## SbNO (space group I212121), -3% uniaxial strain along [001]
HLE17 results
theoretical band gap: 1.67 eV

## hexagonal Mo2AlN (molybdenum aluminum nitride) (space group No. 194), constrained to the Mo2CrN lattice
r2SCAN results
density of states within about 0.2 eV of the Fermi level: 0.686 states/eV per atom